r2SCAN+rVV10 predicts that sodium tetrahydroxyborate (NaH4BO4) (space group I41/a, tetragonal) has an E_form of -1.6 eV per atom. In the lab, NaH4BO4 (P-1) shows a formation enthalpy of -378 kcal/mol, or -1.64 eV/atom (298 K). r2SCAN predicts that OsCr3Li2O8 (space group R-3m, rhombohedral) has an E_form of -2.1 eV per atom. r2SCAN+rVV10 gives SnCu2Tl2Se4 (space group Ccce, orthorhombic) (no spin) an E_form of -0.4 eV per atom. r2SCAN+rVV10 predicts that GaTlCs2Cl6 (space group Fm-3m, cubic) has an E_form of -1.8 eV per atom. r2SCAN gives RuMnSb (space group F-43m, cubic) an E_form of -0.2 eV per atom. PBE gives MnCr2C2 (space group Pnma, orthorhombic) an E_form of -0.1 eV per atom. r2SCAN gives Ru3Cr3La4O18 (space group P-3, trigonal) an E_form of -2.4 eV per atom. HSE06+D3 predicts that CsLa2I4Cl (space group I4/mcm) has an E_form of -1.8 eV per atom. PBE gives AuMg2 (space group Pnma, orthorhombic) an E_form of -0.5 eV per atom. r2SCAN predicts that Al7Cd2La3 (space group R-3m, rhombohedral) has an E_form of -0.4 eV per atom. r2SCAN+U gives LiMn2F5 (space group Cmcm) an E_form of -3.0 eV per atom. HSEsol predicts that ZrIBr2 (space group C2/m, monoclinic) has an E_form of -1.4 eV per atom.